Calculated properties

According to optB86b-vdW on r2SCAN geometries, Mn diffusion by exchange with a vacancy in Al$_3$Ti (space group I4/mmm) (starting from Mn on Al's site and a vacancy of Al, whose lowest pair has Mn moved to Ti's site) (remark: not checked against measurements; a lower, disordered structure isn't counted; an upper bound; activation energies built on it missed their lab check) has an E$_m$ in the (001) plane of 0.93 eV, an upper bound on the migration barrier for three-dimensional diffusion of 1.38 eV and a maximum saddle-point energy of the dopant-moving jumps, with the lowest dopant–vacancy pair as zero of 0.85 eV.
According to RPBE on r2SCAN geometries, Mg interstitial migration in IrSi (space group Pnma) (axes b < a < c) (remark: not checked against measurements) has a diffusion barrier along [010] of 1.24 eV, an E$_m$ in the (100) plane of 1.70 eV, a migration energy for three-dimensional diffusion of 2.02 eV, a formation energy of the highest transition state for Mg migration, referenced to bulk Mg of 2.74 eV, a relative energy of the true interstitial configuration, referenced to the most stable configuration with the atom on a host site of 0.88 eV and a migration barrier for purely interstitial diffusion, without occupying a host lattice site of 0.82 eV.
At the PBEsol on r2SCAN geometries level, Ir diffusion by exchange with a vacancy in C$_2$SiTi$_3$ (space group P6$_3$/mmc) (on Si's site, paired with a vacancy of Si) (remark: not checked against measurements; activation energies built on it missed their lab check) shows an E$_m$ in the (001) plane of 0.75 eV and a maximum saddle-point energy of the dopant-moving jumps, with the lowest dopant–vacancy pair as zero of 0.34 eV.
At the RPBE on r2SCAN geometries level, Co diffusion by exchange with a vacancy in NiSi$_2$ (space group Fm$\bar{3}$m) (on Ni's site, paired with a vacancy of Ni) (remark: not checked against measurements; an upper bound; activation energies built on it missed their lab check) shows a migration energy for three-dimensional diffusion of 3.45 eV and a maximum saddle-point energy of the dopant-moving jumps, with the lowest dopant–vacancy pair as zero of 3.36 eV.